Simulation summary

HSE06 run on CsCu2RbSSe (space group Amm2), (1+1) SL finished: mean interatomic distance between rubidium and its 9 nearest neighbouring atoms = 3.664 Å